formula, symmetry, system, theory, result
CaInAlSe4, I-4, +2% biaxial strain in the (100) plane, OFR2, volume 28.5 A^3/atom
Ni4InSn2Sb, Pmm2, -, PBEsol, enthalpy of formation -0.19 eV atom⁻¹
Mg4Rh2PtAu, R-3m, -1% biaxial strain in the (0001) plane, PBEsol, volume 15.0 A^3/atom
PdSi2, Fm-3m, -, HSE06, DOS near E_F (about ±0.2 eV) 0.237 states/eV per atom; average band velocity magnitude at E_F 9.759 10⁵ m/s